First-principles data

* cleavage of Si2Cl6* into SiCl2SiCl3* + Cl* on a TaSi2(10-12) slab terminated by Si and pre-covered by 2.6 N(CH3)2 per nm², 1.53 nm² cell: harmonic transition-state theory on RPBE//rev-vdW-DF2 (remark: may be too fast, as any rise to the separated fragments isn't counted; the reactant is unbound in this method, so this means little) log10(k_f/s⁻¹) at 200 °C -1.0, log10(k_f/s⁻¹) at 300 °C 1.5, log10(k_f/s⁻¹) at 400 °C 3.2